With harmonic transition-state theory on RPBE//rev-vdW-DF2, we obtain for cyclo[C(C(C)(CH2))CCHC(CH3)(O)CHCH]* + O* → cyclo[C(C(C)(CH2))CCC(CH3)(O)CHCH]* + OH* on Ru(10-11) (remark: the barrier may be too low, as DFT didn't follow the whole path) a log10(kf/s⁻¹) at 200 °C, per site at unit coverages of -1.2, a log10(kf/s⁻¹) at 300 °C, per site at unit coverages of 1.4, a log10(kf/s⁻¹) at 400 °C, per site at unit coverages of 3.2 and a log10 of the reverse rate constant in s⁻¹ at 300 °C, per site at unit coverages of 5.4.
Calculations on the decomposition NH2* → NH* + H* over Si-terminated IrSi(011), indexed with b < a < c with harmonic transition-state theory on RPBE//rev-vdW-DF2 yield a decadic logarithm of the forward rate coefficient in s⁻¹ at 200 °C of -5.6, a decadic logarithm of the forward rate coefficient in s⁻¹ at 300 °C of -2.5, a decadic logarithm of the forward rate coefficient in s⁻¹ at 400 °C of -0.3 and a log10 of the reverse rate constant in s⁻¹ at 300 °C, per site at unit coverages of 8.7.
With harmonic transition-state theory on r2SCAN+rVV10//rev-vdW-DF2, we obtain for splitting of Rh(C2H4)2* into co-products Rh(C2H4)* and C2H4* on the (211) face of rhodium (remark: the same calculation in rev-vdW-DF2 missed its lab check on barriers; a pose with a barely broken bond is lower; the barrier may be too low, as DFT didn't follow the whole path; an earlier saddle may be higher; the slab's lower magnetic state isn't used) a decadic logarithm of the forward rate coefficient in s⁻¹ at 200 °C of 9.0, a decadic logarithm of the forward rate coefficient in s⁻¹ at 300 °C of 9.6 and a decadic logarithm of the forward rate coefficient in s⁻¹ at 400 °C of 10.0.
With harmonic transition-state theory on RPBE//rev-vdW-DF2, we obtain for the step with initial state cyclo[CCCH2CHCCCHCH2]* and final state CCHCH2CCCH2CHC* on Ir (211) a decadic logarithm of the forward rate coefficient in s⁻¹ at 200 °C of 3.9, a decadic logarithm of the forward rate coefficient in s⁻¹ at 300 °C of 5.6, a decadic logarithm of the forward rate coefficient in s⁻¹ at 400 °C of 6.8 and a common logarithm of the rate constant of the back reaction in s⁻¹ at 300 °C of 3.9.
Calculations on scission of Ni(CH2CHCH2)2* into Ni(CH2CHCH2)(CH2CHCH)* and H* on the (100) face of the δ phase of Ni2Si terminated by Ni (axes b < a < c) with harmonic transition-state theory on rev-vdW-DF2 (remark: this method missed its lab check on barriers) yield a decadic logarithm of the forward rate coefficient in s⁻¹ at 200 °C of 8.1, a decadic logarithm of the forward rate coefficient in s⁻¹ at 300 °C of 9.0, a decadic logarithm of the forward rate coefficient in s⁻¹ at 400 °C of 9.6, a log10 of the reverse rate constant in s⁻¹ at 300 °C, per site at unit coverages of 8.6 and a log10 γ at 300 °C, γ = reaction probability per gas-surface collision of 0.0.
With harmonic transition-state theory on RPBE//rev-vdW-DF2, we obtain for the reaction H2O* → OH* + H* on Mo(110) precovered with 10.7 F per nm² (1.12 nm² cell) (remark: the layer has a lower arrangement that the search missed; the barrier may be too high, as the path starts above the reactants' lowest state) a decadic logarithm of the forward rate coefficient in s⁻¹ at 200 °C of 4.3, a decadic logarithm of the forward rate coefficient in s⁻¹ at 300 °C of 5.9, a decadic logarithm of the forward rate coefficient in s⁻¹ at 400 °C of 7.0 and a log10 of the reverse rate constant in s⁻¹ at 300 °C, per site at unit coverages of -2.6.
With harmonic transition-state theory on r2SCAN+rVV10//rev-vdW-DF2, we obtain for the reaction Cu(acac)2* → Cu(CH3C(O)CHC(CH2)O)(acac)* + H* on Al-terminated θ-CuAl2(001) precovered with 21.9 Cu per nm² (1.83 nm² cell, acac: acetylacetonate) (remark: the same calculation in rev-vdW-DF2 missed its lab check on clean surfaces' barriers; the surface itself rearranges; the layer rearranges into a lower form than its reference; an adsorbed state may be short-lived; it may split as it lands; counts from the reactant's rearranged layer; the top may be too high, as its layer is in a higher form than the reactant's; the layer is metastable; may be too fast, as any rise to the separated fragments isn't counted) a decadic logarithm of the forward rate coefficient in s⁻¹ at 200 °C of 4.1, a decadic logarithm of the forward rate coefficient in s⁻¹ at 300 °C of 5.4 and a decadic logarithm of the forward rate coefficient in s⁻¹ at 400 °C of 6.4.
With harmonic transition-state theory on RPBE//rev-vdW-DF2, we obtain for the reaction TiBr4* → TiBr3* + Br* on Si/Ti-terminated C54-TiSi2(131) (axes a < b < c) (remark: it probably has a faster way to split) a decadic logarithm of the forward rate coefficient in s⁻¹ at 200 °C of 11.6, a decadic logarithm of the forward rate coefficient in s⁻¹ at 300 °C of 11.8, a decadic logarithm of the forward rate coefficient in s⁻¹ at 400 °C of 11.9, a log10 of the reverse rate constant in s⁻¹ at 300 °C, per site at unit coverages of 0.0 and a log10 γ at 300 °C, γ = reaction probability per gas-surface collision of 0.0.
With harmonic transition-state theory on rev-vdW-DF2, we obtain for the reaction C2* → 2 C* on Ni(111) (remark: this method missed its lab check on barriers) a decadic logarithm of the forward rate coefficient in s⁻¹ at 200 °C of -2.3, a decadic logarithm of the forward rate coefficient in s⁻¹ at 300 °C of 0.4, a decadic logarithm of the forward rate coefficient in s⁻¹ at 400 °C of 2.3 and a log10 of the reverse rate constant in s⁻¹ at 300 °C, per site at unit coverages of 3.7.
With harmonic transition-state theory on optB88-vdW//rev-vdW-DF2, we obtain for the surface reaction SiH2N(C(CH3)(NCH(CH3)2))(CH(CH3)2)(ads) → iPr-amd(ads) + SiH2(ads) on CoSi2(111) with Si termination (iPr-amd: N,N'-diisopropylacetamidinate) (remark: the same calculation in rev-vdW-DF2 missed its lab check on barriers) a decadic logarithm of the forward rate coefficient in s⁻¹ at 200 °C of 4.4, a decadic logarithm of the forward rate coefficient in s⁻¹ at 300 °C of 5.9, a decadic logarithm of the forward rate coefficient in s⁻¹ at 400 °C of 6.9 and a log10 of the reverse rate constant in s⁻¹ at 300 °C, per site at unit coverages of 6.9.
Calculations on the dissociation of adsorbed MoCl5 into adsorbed MoCl4 and Cl on H-covered, Si-terminated tetragonal MoSi2(112) (7.3 H nm⁻²) (1.24 nm² cell) with harmonic transition-state theory on rev-vdW-DF2 (remark: this method missed its lab check on clean surfaces' barriers; the layer rearranges into a higher form than its reference, and a lower one may exist; it may split as it lands; the surface itself rearranges; may be too fast, as any rise to the separated fragments isn't counted) yield a decadic logarithm of the forward rate coefficient in s⁻¹ at 200 °C of 7.1, a decadic logarithm of the forward rate coefficient in s⁻¹ at 300 °C of 8.0 and a decadic logarithm of the forward rate coefficient in s⁻¹ at 400 °C of 8.6.
With harmonic transition-state theory on RPBE//rev-vdW-DF2, we obtain for the elementary step Al(N(CH3)2)I2* → AlI2* + N(CH3)2* over γ-TiAl(110) with Al termination a decadic logarithm of the forward rate coefficient in s⁻¹ at 200 °C of 6.3, a decadic logarithm of the forward rate coefficient in s⁻¹ at 300 °C of 7.5, a decadic logarithm of the forward rate coefficient in s⁻¹ at 400 °C of 8.4, a log10 of the reverse rate constant in s⁻¹ at 300 °C, per site at unit coverages of 8.1 and a log10 γ at 300 °C, γ = reaction probability per gas-surface collision of -0.3.
With harmonic transition-state theory on optB88-vdW//rev-vdW-DF2, we obtain for the reaction CHOH* → COH* + H* on Mo/N-terminated β-Mo2N(001) (remark: the same calculation in rev-vdW-DF2 missed its lab check on barriers; the program warned about an electronic state; only an estimate, as no saddle converged) a decadic logarithm of the forward rate coefficient in s⁻¹ at 200 °C of 10.0, a decadic logarithm of the forward rate coefficient in s⁻¹ at 300 °C of 10.5 and a decadic logarithm of the forward rate coefficient in s⁻¹ at 400 °C of 10.9.
With harmonic transition-state theory on RPBE//rev-vdW-DF2, we obtain for CH3NH2* → CH3NH* + H* on the Al-terminated Al3Ti(110) surface a decadic logarithm of the forward rate coefficient in s⁻¹ at 200 °C of 1.3, a decadic logarithm of the forward rate coefficient in s⁻¹ at 300 °C of 3.4, a decadic logarithm of the forward rate coefficient in s⁻¹ at 400 °C of 4.9, a log10 of the reverse rate constant in s⁻¹ at 300 °C, per site at unit coverages of 2.2 and a log10 γ at 300 °C, γ = reaction probability per gas-surface collision of -8.7.
Calculations on the elementary step CH2CHCHCH* → CHCHCHCH* + H* at the N/Ti-terminated (100) surface of TiN with harmonic transition-state theory on r2SCAN+rVV10//rev-vdW-DF2 (remark: the same calculation in rev-vdW-DF2 missed its lab check on barriers) yield a decadic logarithm of the forward rate coefficient in s⁻¹ at 200 °C of -1.4, a decadic logarithm of the forward rate coefficient in s⁻¹ at 300 °C of 1.0, a decadic logarithm of the forward rate coefficient in s⁻¹ at 400 °C of 2.7 and a log10 of the reverse rate constant in s⁻¹ at 300 °C, per site at unit coverages of 7.6.
With harmonic transition-state theory on RPBE//rev-vdW-DF2, we obtain for scission of surface-bound Al(CH2CHCH2)(CH3)2 into surface-bound Al(CH2CHCH2)(CH3) and CH3 on the Al/Ir termination of IrAl(110) (remark: close to its periodic image, so may depend on the cell's size) a decadic logarithm of the forward rate coefficient in s⁻¹ at 200 °C of 9.3, a decadic logarithm of the forward rate coefficient in s⁻¹ at 300 °C of 10.0, a decadic logarithm of the forward rate coefficient in s⁻¹ at 400 °C of 10.5, a log10 of the reverse rate constant in s⁻¹ at 300 °C, per site at unit coverages of 6.3 and a log10 γ at 300 °C, γ = reaction probability per gas-surface collision of 0.0.
Calculations on the decomposition of the OH adsorbate to H and O adatoms on copper (111) with harmonic transition-state theory on optB88-vdW//rev-vdW-DF2 (remark: the same calculation in rev-vdW-DF2 missed its lab check on barriers) yield a decadic logarithm of the forward rate coefficient in s⁻¹ at 200 °C of -3.0, a decadic logarithm of the forward rate coefficient in s⁻¹ at 300 °C of -0.2, a decadic logarithm of the forward rate coefficient in s⁻¹ at 400 °C of 1.8 and a log10 of the reverse rate constant in s⁻¹ at 300 °C, per site at unit coverages of 4.5.
Calculations on the reaction SiH2I2* → SiHI2* + H* on Si-terminated TaSi2(10-12) with harmonic transition-state theory on optB88-vdW//rev-vdW-DF2 (remark: the same calculation in rev-vdW-DF2 missed its lab check on barriers; it probably has a faster way to split; no saddle was found on the path) yield a decadic logarithm of the forward rate coefficient in s⁻¹ at 200 °C of 11.4, a decadic logarithm of the forward rate coefficient in s⁻¹ at 300 °C of 11.7, a decadic logarithm of the forward rate coefficient in s⁻¹ at 400 °C of 11.9, a log10 of the reverse rate constant in s⁻¹ at 300 °C, per site at unit coverages of 8.2 and a log10 γ at 300 °C, γ = reaction probability per gas-surface collision of 0.0.
With harmonic transition-state theory on RPBE//rev-vdW-DF2, we obtain for the reaction ScI* → Sc* + I* on Al/Sc-terminated Al3Sc(111) precovered with 13.8 Al per nm² (1.16 nm² cell) (remark: the saddle has no imaginary mode on a rigid slab) a decadic logarithm of the forward rate coefficient in s⁻¹ at 200 °C of -0.6, a decadic logarithm of the forward rate coefficient in s⁻¹ at 300 °C of 1.7, a decadic logarithm of the forward rate coefficient in s⁻¹ at 400 °C of 3.3 and a log10 of the reverse rate constant in s⁻¹ at 300 °C, per site at unit coverages of 12.4.
Calculations on CoH(PF3)4(ad) → Co(PF3)4(ad) + H(ad) on Al/Co-terminated CoAl(110) precovered with PF3 at 1.9 × 10¹⁴ cm⁻² (1.6 nm² cell) with harmonic transition-state theory on rev-vdW-DF2 (remark: this method missed its lab check on clean surfaces' barriers; the program warned about an electronic state; may be too fast, as any rise to the separated fragments isn't counted) yield a decadic logarithm of the forward rate coefficient in s⁻¹ at 200 °C of 9.9, a decadic logarithm of the forward rate coefficient in s⁻¹ at 300 °C of 10.5, a decadic logarithm of the forward rate coefficient in s⁻¹ at 400 °C of 10.9 and a log10 of the reactive sticking probability at 300 °C, assuming no blocking by the layer of -1.7.
Calculations on SiCl2CH3* → SiClCH3* + Cl* on the Si-terminated NiSi2(111) surface with harmonic transition-state theory on r2SCAN+rVV10//rev-vdW-DF2 (remark: the same calculation in rev-vdW-DF2 missed its lab check on barriers) yield a decadic logarithm of the forward rate coefficient in s⁻¹ at 200 °C of 1.6, a decadic logarithm of the forward rate coefficient in s⁻¹ at 300 °C of 3.5, a decadic logarithm of the forward rate coefficient in s⁻¹ at 400 °C of 4.8 and a log10 of the reverse rate constant in s⁻¹ at 300 °C, per site at unit coverages of 4.6.
With harmonic transition-state theory on rev-vdW-DF2, we obtain for the reaction AlH2* + NiCl2* → AlH2Cl* + NiCl* on Al/Ni-terminated NiAl(110) (remark: this method missed its lab check on barriers; the saddle is only one stage's, and another may be higher; DFT didn't follow the whole path) a log10(kf/s⁻¹) at 200 °C, per site at unit coverages of 11.1, a log10(kf/s⁻¹) at 300 °C, per site at unit coverages of 11.4, a log10(kf/s⁻¹) at 400 °C, per site at unit coverages of 11.5 and a log10 of the reverse rate constant in s⁻¹ at 300 °C, per site at unit coverages of 9.0.
With harmonic transition-state theory on rev-vdW-DF2, we obtain for the reaction Al(N(CH3)2)2(EtCp)* → Al(N(CH3)2)(EtCp)* + N(CH3)2* on Al-terminated RuAl(100) (remark: this method missed its lab check on barriers) a decadic logarithm of the forward rate coefficient in s⁻¹ at 200 °C of 4.2, a decadic logarithm of the forward rate coefficient in s⁻¹ at 300 °C of 5.8, a decadic logarithm of the forward rate coefficient in s⁻¹ at 400 °C of 7.0, a log10 of the reverse rate constant in s⁻¹ at 300 °C, per site at unit coverages of 9.6 and a log10 γ at 300 °C, γ = reaction probability per gas-surface collision of 0.0.
Calculations on the reaction AlH2(acac)* → AlH(acac)* + H* on Al/Rh-terminated RhAl(110) (acac: acetylacetonate) with harmonic transition-state theory on RPBE//rev-vdW-DF2 yield a decadic logarithm of the forward rate coefficient in s⁻¹ at 200 °C of 12.3, a decadic logarithm of the forward rate coefficient in s⁻¹ at 300 °C of 12.4, a decadic logarithm of the forward rate coefficient in s⁻¹ at 400 °C of 12.6, a log10 of the reverse rate constant in s⁻¹ at 300 °C, per site at unit coverages of 12.0 and a log10 γ at 300 °C, γ = reaction probability per gas-surface collision of 0.0.
With harmonic transition-state theory on optB88-vdW//rev-vdW-DF2, we obtain for the dissociation of adsorbed Ru(PF3)3 into adsorbed Ru(PF3)2 and adsorbed PF3 on the Ru/Si-terminated (110) surface of CsCl-type RuSi (remark: the same calculation in rev-vdW-DF2 missed its lab check on barriers) a decadic logarithm of the forward rate coefficient in s⁻¹ at 200 °C of 3.3, a decadic logarithm of the forward rate coefficient in s⁻¹ at 300 °C of 4.9, a decadic logarithm of the forward rate coefficient in s⁻¹ at 400 °C of 6.1 and a log10 of the reverse rate constant in s⁻¹ at 300 °C, per site at unit coverages of 5.5.
With harmonic transition-state theory on rev-vdW-DF2, we obtain for the elementary step BHF* + * → BF* + H* on Pt(111) (remark: this method missed its lab check on barriers; the saddle is mainly another motion than the bond's breaking) a decadic logarithm of the forward rate coefficient in s⁻¹ at 200 °C of 11.7, a decadic logarithm of the forward rate coefficient in s⁻¹ at 300 °C of 11.8, a decadic logarithm of the forward rate coefficient in s⁻¹ at 400 °C of 11.9 and a log10 of the reverse rate constant in s⁻¹ at 300 °C, per site at unit coverages of -0.3.
Calculations on the reaction TaF* → Ta* + F* on N-terminated ε-TaN(10-11) with harmonic transition-state theory on r2SCAN+rVV10//rev-vdW-DF2 (remark: the same calculation in rev-vdW-DF2 missed its lab check on barriers) yield a decadic logarithm of the forward rate coefficient in s⁻¹ at 200 °C of -2.5, a decadic logarithm of the forward rate coefficient in s⁻¹ at 300 °C of 0.0, a decadic logarithm of the forward rate coefficient in s⁻¹ at 400 °C of 1.9 and a log10 of the reverse rate constant in s⁻¹ at 300 °C, per site at unit coverages of 6.5.
Calculations on the reaction SiC* → C* + Si* on Si-terminated Mo3Si(110) with harmonic transition-state theory on r2SCAN+rVV10//rev-vdW-DF2 (remark: the same calculation in rev-vdW-DF2 missed its lab check on barriers) yield a decadic logarithm of the forward rate coefficient in s⁻¹ at 200 °C of 2.9, a decadic logarithm of the forward rate coefficient in s⁻¹ at 300 °C of 4.6, a decadic logarithm of the forward rate coefficient in s⁻¹ at 400 °C of 5.9 and a log10 of the reverse rate constant in s⁻¹ at 300 °C, per site at unit coverages of 8.4.